Calculated properties

Calculations on the (001) surface of FeRh2Al8 [Immm] (10.7 Å film) with PBEsol+DMFT (remark: not the ground state) yield a max. long-lived d moment (PM state) of 0.621 Bohr magnetons, a max. instantaneous d moment of 1.819 Bohr magnetons and a quasiparticle mass renormalisation of 1.452.
With PBEsol+DMFT, we obtain for the (110) surface of ZrNbMn2 [P4/mmm] (6.5 Å slab) a max. long-lived d moment (PM state) of 1.537 Bohr magnetons, a max. instantaneous d moment of 2.468 Bohr magnetons and a quasiparticle mass renormalisation of 2.308.
Calculations on Fe substituting for Ga in D019 Mn3Ga [P63/mmc] (1 in 6) with PBEsol+DMFT (remark: not the ground state) yield a max. long-lived d moment (PM state) of 3.411 Bohr magnetons and a max. instantaneous d moment of 3.602 Bohr magnetons.
Calculations on a two-dimensional structure of vanadium diselenide [Cmce] (4L) with PBEsol+DMFT yield a max. long-lived d moment (PM state) of 0.664 Bohr magnetons, a max. instantaneous d moment of 1.891 Bohr magnetons and a quasiparticle mass renormalisation of 1.713.
With PBEsol+DMFT, we obtain for the (0001) surface of Ta4Mo [R-3m] (9.4 Å slab) a max. long-lived d moment (PM state) of 0.015 Bohr magnetons, a max. instantaneous d moment of 1.758 Bohr magnetons and a quasiparticle mass renormalisation of 1.013.
With PBEsol+DMFT, we obtain for the point defect Al_{W} (site 2 of 2) in W2V2S5Se3 [P3m1] (1-in-6 replacement) a max. long-lived d moment (PM state) of 0.600 Bohr magnetons and a max. instantaneous d moment of 1.868 Bohr magnetons.
Calculations on FeCo3Pd3 [Imm2] with PBEsol+DMFT yield a max. long-lived d moment (PM state) of 2.595 Bohr magnetons and a max. instantaneous d moment of 2.816 Bohr magnetons.
With PBEsol+DMFT, we obtain for the point defect V_{Mn}× in HfMnO4 [P2/c] (24-atom supercell) (remark: not the ground state) a max. long-lived d moment (PM state) of 2.832 Bohr magnetons and a max. instantaneous d moment of 3.070 Bohr magnetons.
Calculations on a two-dimensional structure of titanium monofluoride [R-3m] (4L) with PBEsol+DMFT yield a max. long-lived d moment (PM state) of 0.094 Bohr magnetons, a max. instantaneous d moment of 1.554 Bohr magnetons and a quasiparticle mass renormalisation of 1.246.
With PBEsol+DMFT, we obtain for HfRuSb [F-43m] a max. long-lived d moment (PM state) of 0.120 Bohr magnetons, a max. instantaneous d moment of 1.435 Bohr magnetons and a quasiparticle mass renormalisation of 1.068.
Calculations on Ti4CoIr3 [Cmmm] with PBEsol+DMFT yield a max. long-lived d moment (PM state) of 1.216 Bohr magnetons and a max. instantaneous d moment of 1.678 Bohr magnetons.
With PBEsol+DMFT, we obtain for a neutral Pd vacancy in kotulskite (PdTe) [P63/mmc] (32-atom cell) a max. long-lived d moment (PM state) of 0.032 Bohr magnetons and a max. instantaneous d moment of 0.768 Bohr magnetons.
Calculations on Ta5Mo2 [I4/mmm] with PBEsol+DMFT yield a max. long-lived d moment (PM state) of 0.126 Bohr magnetons, a max. instantaneous d moment of 1.726 Bohr magnetons and a quasiparticle mass renormalisation of 1.035.
With PBEsol+DMFT, we obtain for the point defect In_{Nb}× in NbMn4In [F-43m] (24-atom supercell) a max. long-lived d moment (PM state) of 3.189 Bohr magnetons and a max. instantaneous d moment of 3.452 Bohr magnetons.
With PBEsol+DMFT, we obtain for the point defect N_{C} (next to 3 Mn and 3 Ti) in MnTi3C2As2 [P3m1] (1-in-8 replacement) a max. long-lived d moment (PM state) of 1.953 Bohr magnetons and a max. instantaneous d moment of 2.606 Bohr magnetons.
With PBEsol+DMFT, we obtain for the point defect Nb_{Cr} in CrNi6Sn [P4/mmm] (1-in-4 replacement) a max. long-lived d moment (PM state) of 2.952 Bohr magnetons and a max. instantaneous d moment of 3.350 Bohr magnetons.
Calculations on Mn3N2 [I4/mmm] with PBEsol+DMFT yield a max. long-lived d moment (PM state) of 2.838 Bohr magnetons and a max. instantaneous d moment of 3.210 Bohr magnetons.
With PBEsol+DMFT, we obtain for the point defect Mn_{Mg}× in MgMn2Te4 [I4_1/amd] (28-atom supercell) a max. long-lived d moment (PM state) of 4.069 Bohr magnetons and a max. instantaneous d moment of 4.150 Bohr magnetons.
With PBEsol+DMFT, we obtain for the point defect Zn_{Cr}× in Cr4AgZnS8 [I-4m2] (28-atom supercell) a max. long-lived d moment (PM state) of 2.996 Bohr magnetons and a max. instantaneous d moment of 3.243 Bohr magnetons.
Calculations on the (100) surface of TiAgIn [C2/m] (14.3 Å slab) with PBEsol+DMFT yield a max. long-lived d moment (PM state) of 0.843 Bohr magnetons, a max. instantaneous d moment of 1.820 Bohr magnetons and a quasiparticle mass renormalisation of 1.700.
Calculations on the point defect Si_{Ge} in D03 Fe3Ge (1-in-8 replacement) with PBEsol+DMFT yield a max. long-lived d moment (PM state) of 2.431 Bohr magnetons and a max. instantaneous d moment of 2.665 Bohr magnetons.
With PBEsol+DMFT, we obtain for Bi substituting for W in WMnFe4 [F-43m] (1 in 4) a max. long-lived d moment (PM state) of 3.470 Bohr magnetons and a max. instantaneous d moment of 3.657 Bohr magnetons.
Calculations on the point defect Ga_{Al} (site 2 of 3) in Pt2NiAl3 [R3m] (16.7% Ga doping) with PBEsol+DMFT yield a max. long-lived d moment (PM state) of 0.153 Bohr magnetons and a max. instantaneous d moment of 1.036 Bohr magnetons.
Calculations on a (110) slab of Ti2VSn (thickness t ≈ 12 Å (ordered-cell indices), Si substitution at the outermost Sn sites) with PBEsol+DMFT yield a max. long-lived d moment (PM state) of 1.138 Bohr magnetons, a max. instantaneous d moment of 2.241 Bohr magnetons and a quasiparticle mass renormalisation of 1.520.
With PBEsol+DMFT, we obtain for the point defect Sb_{Si} in La2Cr2CSi2 [I4/mmm] (25% Sb doping) a max. long-lived d moment (PM state) of 0.703 Bohr magnetons and a max. instantaneous d moment of 2.054 Bohr magnetons.
Calculations on TaMo4CN4 [P3m1] with PBEsol+DMFT yield a max. long-lived d moment (PM state) of 0.114 Bohr magnetons and a max. instantaneous d moment of 1.698 Bohr magnetons.
With PBEsol+DMFT, we obtain for the (001) surface of nickel germanide [P4/nmm] (9.6 Å slab) a max. long-lived d moment (PM state) of 0.048 Bohr magnetons, a max. instantaneous d moment of 0.983 Bohr magnetons and a quasiparticle mass renormalisation of 1.134.
With PBEsol+DMFT, we obtain for the (100) surface of LuFe4Ge2 [P4_2/mnm] (7.0 Å slab) a max. long-lived d moment (PM state) of 1.889 Bohr magnetons and a max. instantaneous d moment of 2.397 Bohr magnetons.
With PBEsol+DMFT, we obtain for TaW3Mo2 [P4/mmm] a max. long-lived d moment (PM state) of 0.025 Bohr magnetons, a max. instantaneous d moment of 1.717 Bohr magnetons and a quasiparticle mass renormalisation of 1.039.
With PBEsol+DMFT, we obtain for the (0001) surface of heazlewoodite-type trinickel diselenide (9.5 Å slab) a max. long-lived d moment (PM state) of 0.252 Bohr magnetons, a max. instantaneous d moment of 1.051 Bohr magnetons and a quasiparticle mass renormalisation of 1.800.
With PBEsol+DMFT, we obtain for SrRuAlO6 [P312] a max. long-lived d moment (PM state) of 0.645 Bohr magnetons and a max. instantaneous d moment of 1.767 Bohr magnetons.
With PBEsol+DMFT, we obtain for the point defect P_{Mn}× in BaMnRhP2 [I-4m2] (25-atom supercell) a max. long-lived d moment (PM state) of 0.499 Bohr magnetons and a max. instantaneous d moment of 2.022 Bohr magnetons.